DFT results

Within OFR2, rhombohedral AlAuSr2 in R3m, no. 160 is found to have a volume per atom of 34.8 Å³ per atom.
Within r2SCAN meta-GGA, orthorhombic CuRb3I2 in Immm, no. 71 is found to have a volume per atom of 48.8 Å³ per atom.